DFT (r2SCAN) run on TcAlGe (I4mm) finished: B0 = 189 GPa